- orthorhombic K2CuVS4 in Fddd: r2SCAN+rVV10 average vibrational frequency of the potassium atoms 105 cm-1, average vibrational frequency of the copper atoms 142 cm-1, average vibrational frequency of the vanadium atoms 320 cm-1, average vibrational frequency of the sulfur atoms 237 cm-1
- hexagonal DyCuCd in P-62m: DFT (r2SCAN) average vibrational frequency of the dysprosium atoms 86 cm-1, average vibrational frequency of the copper atoms 130 cm-1, average vibrational frequency of the cadmium atoms 104 cm-1
- Ni3Si in Pm-3m: DFT (r2SCAN) average vibrational frequency of the nickel atoms 219 cm-1, average vibrational frequency of the silicon atoms 276 cm-1
- Sr3GeO in Pnma: r2SCAN+rVV10 average vibrational frequency of the strontium atoms 116 cm-1, average vibrational frequency of the germanium atoms 112 cm-1, average vibrational frequency of the oxygen atoms 306 cm-1
- hexagonal Dy3CuSiS7 in P63: DFT (r2SCAN) average vibrational frequency of the dysprosium atoms 100 cm-1, average vibrational frequency of the copper atoms 150 cm-1, average vibrational frequency of the silicon atoms 399 cm-1, average vibrational frequency of the sulfur atoms 258 cm-1
- Ruddlesden–Popper SRO327 in Ccce: DFT (r2SCAN) average vibrational frequency of the strontium atoms 130 cm-1, average vibrational frequency of the ruthenium atoms 249 cm-1, average vibrational frequency of the oxygen atoms 373 cm-1
- triclinic C7H6N4S in P-1: r2SCAN+rVV10 average vibrational frequency of the carbon atoms 839 cm-1, average vibrational frequency of the hydrogen atoms 1636 cm-1, average vibrational frequency of the nitrogen atoms 660 cm-1, average vibrational frequency of the sulfur atoms 337 cm-1
- monoclinic BaPt(SO4)2 in C2/m: DFT (r2SCAN) average vibrational frequency of the barium atoms 89 cm-1, average vibrational frequency of the platinum atoms 142 cm-1, average vibrational frequency of the sulfur atoms 675 cm-1, average vibrational frequency of the oxygen atoms 514 cm-1
- NbNiIn in F-43m: DFT (r2SCAN) average phonon frequency 182 cm-1, Debye temp. (from avg. phonon frequency) 349 K, widest phononic band gap 0 cm-1, zero-point energy 33.8 meV atom⁻¹, c_V(298 K) 0.262 kJ/(kg K)
- tetragonal Ag(XeF2)2(PF6) in I4/mcm: r2SCAN+rVV10 average vibrational frequency of the silver atoms 91 cm-1, average vibrational frequency of the phosphorus atoms 611 cm-1, average vibrational frequency of the xenon atoms 112 cm-1, average vibrational frequency of the fluorine atoms 318 cm-1
- tetragonal Tl2CdSnTe4 in I-42m: r2SCAN+rVV10 average vibrational frequency of the thallium atoms 37 cm-1, average vibrational frequency of the cadmium atoms 89 cm-1, average vibrational frequency of the tin atoms 129 cm-1, average vibrational frequency of the tellurium atoms 89 cm-1
- monoclinic Mn5SnO12 in C2/m: r2SCAN+U+rVV10 average vibrational frequency of the manganese atoms 332 cm-1, average vibrational frequency of the tin atoms 199 cm-1, average vibrational frequency of the oxygen atoms 491 cm-1
- trigonal Y6MnSi2S14 in P3: DFT (r2SCAN) average vibrational frequency of the yttrium atoms 136 cm-1, average vibrational frequency of the manganese atoms 150 cm-1, average vibrational frequency of the silicon atoms 398 cm-1, average vibrational frequency of the sulfur atoms 247 cm-1
- orthorhombic SrMnO(BO3) in Pnma: r2SCAN+U average vibrational frequency of the strontium atoms 143 cm-1, average vibrational frequency of the manganese atoms 280 cm-1, average vibrational frequency of the boron atoms 876 cm-1, average vibrational frequency of the oxygen atoms 475 cm-1
- orthorhombic CaCu3O4 in Cmmm: DFT (r2SCAN) average vibrational frequency of the calcium atoms 195 cm-1, average vibrational frequency of the copper atoms 218 cm-1, average vibrational frequency of the oxygen atoms 391 cm-1
- Tb2Ni2Al in Immm: DFT (r2SCAN) average vibrational frequency of the terbium atoms 93 cm-1, average vibrational frequency of the nickel atoms 137 cm-1, average vibrational frequency of the aluminum atoms 256 cm-1
- orthorhombic LaCrSe3 in Pnma: DFT (r2SCAN) average phonon frequency 150 cm-1, Debye temp. (from avg. phonon frequency) 287 K, widest phononic band gap 18 cm-1, zero-point energy 27.8 meV atom⁻¹, c_V(298 K) 0.278 kJ/(kg K)
- tetragonal YAgOTe in P4/nmm: DFT (r2SCAN) average vibrational frequency of the silver atoms 85 cm-1, average vibrational frequency of the yttrium atoms 163 cm-1, average vibrational frequency of the oxygen atoms 394 cm-1, average vibrational frequency of the tellurium atoms 98 cm-1
- tetragonal HfZr2Pd4Sb4 in I-42m: DFT (r2SCAN) average vibrational frequency of the hafnium atoms 121 cm-1, average vibrational frequency of the zirconium atoms 173 cm-1, average vibrational frequency of the palladium atoms 145 cm-1, average vibrational frequency of the antimony atoms 135 cm-1
- orthorhombic Cu3VO6 in Cmc21: DFT (r2SCAN) average vibrational frequency of the copper atoms 217 cm-1, average vibrational frequency of the vanadium atoms 405 cm-1, average vibrational frequency of the oxygen atoms 441 cm-1
- monoclinic Fe(AsF3)2(AsF6)2 in P21/c: r2SCAN+U+rVV10 average vibrational frequency of the iron atoms 210 cm-1, average vibrational frequency of the arsenic atoms 281 cm-1, average vibrational frequency of the fluorine atoms 337 cm-1
- pre-perovskite lead titanium oxide: DFT (r2SCAN) average vibrational frequency of the lead atoms 79 cm-1, average vibrational frequency of the titanium atoms 330 cm-1, average vibrational frequency of the oxygen atoms 395 cm-1
- calcite-type ferric borate: r2SCAN+U average vibrational frequency of the iron atoms 243 cm-1, average vibrational frequency of the boron atoms 886 cm-1, average vibrational frequency of the oxygen atoms 524 cm-1
- cubic Cs2CrF6 in Fm-3m: r2SCAN+U average vibrational frequency of the cesium atoms 59 cm-1, average vibrational frequency of the chromium atoms 374 cm-1, average vibrational frequency of the fluorine atoms 276 cm-1